| formula | symmetry | functional | result | observed |
|---|---|---|---|---|
| Nb4FeSi | P4/mcc | LDA | density of states within about 0.4 eV of the Fermi level 0.988 states/eV per atom | - |
| rutile SnO2 | P42/mnm | r²SCAN | lattice constant a 4.766 Å; lattice constant c 3.208 Å; density 6.869 g/cm³; mean distance to the nearest neighbour 2.062 Å | a = 4.737, c = 3.186 Å (rutile, low temperature), density = 6.9 g/cm³ (cassiterite, average for mineral) |